Simulation summary

Q: What does transition-state theory on HSE06-D3(BJ)//r2SCAN+rVV10 give for the etch step (*Si)3SiBr + Br2(g) → (*Si)2SiBr2 + *SiBr (Br2 breaking the Si-Si back bond) on Si(111), with one H on each top Si atom (1.15 nm² cell) (remark: r2SCAN+rVV10 missed its lab check on barriers; a lower path may exist)?
A: The base-10 logarithm of the reaction rate in s⁻¹ per unoccupied site, starting from the gaseous reactant at 1 Torr and 25 °C is -17.5, the base-10 logarithm of the reaction rate in s⁻¹ per unoccupied site, starting from the gaseous reactant at 1 Torr and 250 °C is -9.2, the base-10 logarithm of the reaction rate in s⁻¹ per unoccupied site, starting from the gaseous reactant at 1 Torr and 600 °C is -4.6, the log₁₀[k(25 °C)/s⁻¹] for reaction from the adsorbed complex is -12.3, the log₁₀[k(250 °C)/s⁻¹] for reaction from the adsorbed complex is -1.8 and the log₁₀[k(600 °C)/s⁻¹] for reaction from the adsorbed complex is 3.8.